Simulation summary

According to rMS-RPBEl, Pd₄TiSc₃ (I4/mmm, tetragonal) (+1% biaxial strain in the (001) plane) has a DOS within ~0.2 eV of EF of 0.832 states/eV per atom.
According to r2SCAN, Ni₂IrV₂Si₄ (P3m1, trigonal) (+2% uniaxial strain along [0001]) has a DOS within ~0.2 eV of EF of 0.368 states/eV per atom, a spin polarization near the Fermi level of 43.37 % and a highest spin magnetic moment among all atomic sites of 1.169 μ_B.
According to HISS, Co3Zn2B2 (Cmmm) (on the lattice of Co3Al2B2) has a DOS within ~0.2 eV of EF of 0.158 states/eV per atom, a spin polarization near the Fermi level of 9.48 % and a highest spin magnetic moment among all atomic sites of 1.869 μ_B.
According to HSE06, NiIrFe₄Ge₂ (P-4m2, tetragonal) has a DOS within ~0.2 eV of EF of 0.282 states/eV per atom, a spin polarization near the Fermi level of 23.35 % and a highest spin magnetic moment among all atomic sites of 3.177 μ_B.
At the BLYP level, Fe₂Sb₃ (R-3c, rhombohedral) shows a DOS within ~0.2 eV of EF of 0.717 states/eV per atom, a spin polarization near the Fermi level of -23.57 % and a highest spin magnetic moment among all atomic sites of 0.635 μ_B.
According to vdW-DF-cx, Ni₂KSe₂ (I4/mmm, tetragonal) (on the lattice of KNi2S2) has a DOS within ~0.2 eV of EF of 1.051 states/eV per atom.
At the r2SCAN level, Y2AsBi (P4/mmm) shows a DOS within ~0.2 eV of EF of 0.081 states/eV per atom.
At the PBEsol level, Au₅Pd₃Nb (Imm2, orthorhombic) (remark: doubtful: the average over energy may be far from the value at the Fermi level itself, and can even change the other way) shows a DOS within ~0.2 eV of EF of 0.770 states/eV per atom.
According to optPBE-vdW, δ′-NbN (P63/mmc) (-1.5% uniaxial strain along [11-20]) has a DOS within ~0.2 eV of EF of 0.201 states/eV per atom, an average vF of 4.285 10⁵ m/s, an energy relative to the unstrained structure of 3.735 meV/atom and a uniaxial stress σ (positive in tension) of -7.416 GPa.
According to vdW-DF-cx, Ag₄Au₃Si (P4/mmm, tetragonal) (at 9 GPa) has a DOS within ~0.2 eV of EF of 0.275 states/eV per atom.
At the HSE06 level, SnPd₄Pt₃ (C2/m, monoclinic) shows a DOS within ~0.2 eV of EF of 0.613 states/eV per atom.
At the HSE06 level, MnMg₆As₂ (P-62m, hexagonal) (+1.5% uniaxial strain along [0001], other dimensions held) shows a DOS within ~0.2 eV of EF of 0.196 states/eV per atom, a spin polarization near the Fermi level of -75.53 % and a highest spin magnetic moment among all atomic sites of 4.253 μ_B.
According to AM05, InAu₅ (R32, rhombohedral) has a DOS within ~0.2 eV of EF of 0.299 states/eV per atom.
According to r2SCAN, Ag2CuSbTe4 (I-4) has a DOS within ~0.2 eV of EF of 0.161 states/eV per atom.
At the OFR2 level, A15 Ti3Ir (Pm-3n) (-1% uniaxial strain along [001]) shows a DOS within ~0.2 eV of EF of 1.335 states/eV per atom.
According to r2SCAN, Sn₂MoNb₅ (P-4m2, tetragonal) has a DOS within ~0.2 eV of EF of 1.071 states/eV per atom.
At the optB88-vdW level, cubic Laves phase Cr₂Ta shows a DOS within ~0.2 eV of EF of 1.079 states/eV per atom.
According to r2SCAN+rVV10, AgNi₅Se (P4/mmm, tetragonal) has a DOS within ~0.2 eV of EF of 0.974 states/eV per atom.
At the r2SCAN level, InCa₃NSb₂ (Immm, orthorhombic) shows a DOS within ~0.2 eV of EF of 0.088 states/eV per atom.
According to r2SCAN, RaIrPtSe6 (P312) has a DOS within ~0.2 eV of EF of 0.784 states/eV per atom.
At the LDA level, rock-salt SnAs shows a DOS within ~0.2 eV of EF of 0.306 states/eV per atom and an average vF of 15.31 10⁵ m/s.
According to BEEF-vdW, CuNiCo₂ (P2₁/m, monoclinic) has a DOS within ~0.2 eV of EF of 1.028 states/eV per atom, a spin polarization near the Fermi level of -69.91 % and a highest spin magnetic moment among all atomic sites of 1.635 μ_B.
At the r2SCAN level, CoAg7 (Fm-3m) (on the lattice of CoPd7) shows a DOS within ~0.2 eV of EF of 0.280 states/eV per atom, a spin polarization near the Fermi level of -9.92 % and a highest spin magnetic moment among all atomic sites of 1.993 μ_B.
According to PBEsol, InBi (P-6m2) has a DOS within ~0.2 eV of EF of 0.543 states/eV per atom and an average vF of 9.781 10⁵ m/s.